We ran rev-vdW-DF2 on the band of the antisymmetric C-H stretch of CH3 bonded to Si (6 modes per cell) at the reacting site before the step O-SiMe3* + MgCp2 → O-Mg(C5H5)* + Si(C5H5)Me3 (earlier: SiMe3(NMe2) binds at O-H and loses NMe2 as HNMe2) on SiO2(101) (α-cristobalite, 4.9 single silanols/nm²) (1.6 nm² cell) and found that its average bond length for the stretching mode is 1.103 Å.

We ran r²SCAN on HSE06 geometries on the Ge–vacancy pair in cubic diamond (C) (charge -1, spin 1/2, about C2h symmetry, nucleus: Ge with 6 C at 2.00 to 2.02 Å, part of the defect, 2.02 Å from the atom with the most spin) and found that its e²qQ/h of ⁷³Ge is 21.2 MHz and its net spin within the atom's Voronoi cell is -0.006 electrons.

We ran PBEsol on rescaled r²SCAN geometries on a free-standing [2-1-10] NW (diameter 0.49 nm) of Pt2Al3 (space group P-3m1, No. 164) (5 atoms per repeat, as Al3Pt2) (remark: this method missed its lab check on elements' work functions; partly reconstructed from the ideal cut) and found that its work function is 4.05 eV.

We ran DFT-r2SCAN on Be in an interstitial position in ZB InP (in the lowest form on its migration path) (remark: a rival form or path lies close; this method missed its lab check) and found that its trace of the relaxation volume tensor for q = +2, EF at the VBM is 11.8 Å3 and its relaxation volume ΔV_rel of the +2 charge state, Fermi energy at the conduction band edge is 39.2 Å3.